First-principles data

Crystal & Space group & Functional & MLFF Reuss bound on the bulk modulus at T = 300 K [GPa] \\
\hline
Zr3Mo2Al3B & P63/mcm & a learned potential, Reuss's bound at 300 K, on a structure that the potential relaxed and DFT didn't & 149.2 \\